HgInAsSe [R3m, rhombohedral], neutral vacancy on the Se sublattice (V_{Se}) by r2SCAN+rVV10 => net moment change per monovacancy (ΔM_vac) 0.00 μB
Y4N3F3 [I213, cubic], neutral vacancy on the N sublattice (V_{N}) by r2SCAN => net moment change per monovacancy (ΔM_vac) 1 μB
YMoS3 [R-3, rhombohedral], neutral vacancy on the Mo sublattice (V_{Mo}) by r2SCAN => net moment change per monovacancy (ΔM_vac) 0.00 μB
Li4HfTiO6 [C2, monoclinic], neutral vacancy on the O sublattice (V_{O}) by r2SCAN+U => net moment change per monovacancy (ΔM_vac) 2 μB
CdScHf2N2 [P63/mmc, hexagonal], neutral vacancy on the N sublattice (V_{N}) by r2SCAN => net moment change per monovacancy (ΔM_vac) 0.00 μB
SrLuCuS3 [Cmcm, orthorhombic], neutral vacancy on the S sublattice (V_{S}) by r2SCAN => net moment change per monovacancy (ΔM_vac) 0.00 μB
BaLaCuTiO6 [P4/mmm], neutral O vacancy by r2SCAN+U => net moment change per monovacancy (ΔM_vac) 0.00 μB
TbY3Au2As4 [P63/mmc, hexagonal], neutral vacancy on the Tb sublattice (V_{Tb}) by r2SCAN (remark: 4f moments left out) => net moment change per monovacancy (ΔM_vac) 0.00 μB
Sc7Zr2N6 [P-31m, trigonal], neutral vacancy on the N sublattice (V_{N}) by r2SCAN+rVV10 => net moment change per monovacancy (ΔM_vac) 0.76 μB
chalcopyrite CuInSe2, neutral vacancy on the Cu sublattice (V_{Cu}) by r2SCAN+rVV10 => net moment change per monovacancy (ΔM_vac) 0.00 μB
Ir4Si5 [P21/m, monoclinic], neutral vacancy on the Ir sublattice (V_{Ir}) by r2SCAN => net moment change per monovacancy (ΔM_vac) 0.00 μB
MgTi4Ni5Pd10 [P4/m], neutral Ti vacancy by r2SCAN => net moment change per monovacancy (ΔM_vac) 2.59 μB
VBO4 [I-4, tetragonal], neutral vacancy on the O sublattice (v_{O}) by r2SCAN => net moment change per monovacancy (ΔM_vac) 2 μB
double perovskite Ba2DyTaO6 [I4/m, tetragonal], neutral vacancy on the O sublattice (V_{O}) by r2SCAN (remark: 4f moments left out) => net moment change per monovacancy (ΔM_vac) 0.00 μB
Ti4CuAu3 [Pmm2, orthorhombic], neutral vacancy on the Cu sublattice (V_{Cu}) by LDA => net moment change per monovacancy (ΔM_vac) 0.00 μB
Nd7ThRu8O24 [Pm, monoclinic], neutral vacancy on the O sublattice (V_{O}) by r2SCAN (remark: 4f moments left out) => net moment change per monovacancy (ΔM_vac) 0.30 μB